First-principles data

a-Si3N4 slab terminated by NH2 (4.3 nm⁻²) and NH (4.3 nm⁻²), reaction N-H* + TaCl5 → N-TaCl4* + HCl, at a gas pressure of 10 Pa, in a 1.16 nm² simulation cell / transition-state theory on r2SCAN+rVV10 (remark: not checked against measurements; its edge-sharing tetrahedra may be unusually reactive; one patch of a glass that a learned potential made; the adsorbed by-product has given its proton to another atom; the slab has a lower form) / Arrhenius activation energy of desorption of the gaseous product (250 °C) 0.65 eV / log10 of the prefactor of desorption of the gaseous product in s⁻¹ (250 °C) 16.1 / log10 of the rate constant of desorption of the gaseous product in s⁻¹ (250 °C) 9.8
amorphous SiO2 with 4.1 OH per 100 Å² of surface, reaction OH* + FC6H4NH2 → C6H5FN* + H2O, at a gas pressure of 10 Pa, in a 1.45 nm² simulation cell / transition-state theory on optB88-vdW//r2SCAN+rVV10 (remark: not checked against measurements; one patch of a glass that a learned potential made; the slab has a lower form) / Arrhenius activation energy of desorption of the gaseous product (250 °C) 0.41 eV / log10 of the rate constant of desorption of the gaseous product in s⁻¹ (250 °C) 12.0
amorphous HfO2 with 6.7 OH per nm², reaction O-H* + Hf(NEtMe)4 → O-Hf(NEtMe)3* + HNEtMe (Hf(NEtMe)4 = tetrakis(ethylmethylamido)hafnium) at a full inhibitor layer of (dimethylamino)trimethylsilane (bound by SiMe3(NMe2) + H* → SiC3H9* + C2H7N; 2.5 per nm²), 1.19 nm² cell, gas at 10 Pa / transition-state theory on optB88-vdW//r2SCAN+rVV10 (remark: not checked against measurements; a surface atom is drawn up, over an unknown barrier; one patch of a glass that a learned potential made; other bonds change too; with estimated vibrations) / Arrhenius activation energy of desorption of the gaseous product (250 °C) 1.07 eV / log10 of the rate constant of desorption of the gaseous product in s⁻¹ (250 °C) 6.2
amorphous Al2O3 with 7.2 OH per nm², reaction O-H* + Mo(MeCp)(CO)2(NO) → O-Mo(CO)2(NO)* + MeCpH (Mo(MeCp)(CO)2(NO) = dicarbonyl(methylcyclopentadienyl)(nitrosyl)molybdenum), 1.11 nm² cell, gas at 10 Pa / transition-state theory on HSE06-D3(BJ)//r2SCAN+rVV10 (remark: not checked against measurements; one patch of a glass that a learned potential made; the slab has a lower form; with estimated vibrations) / Arrhenius activation energy of desorption of the gaseous product (250 °C) 0.79 eV / log10 of the rate constant of desorption of the gaseous product in s⁻¹ (250 °C) 10.1